Calculated properties

| formula | space group | system | method | largest spin moment on one atom [μB] |
|---|---|---|---|---|
| IrLi2Na2O4 (001) surface | C2/m, #12 | 6.0 Å thick | DFT-LDA | 0.253 |
| V3Ca2O8 | C2/m, #12 | - | rMS-RPBEl | 1.015 |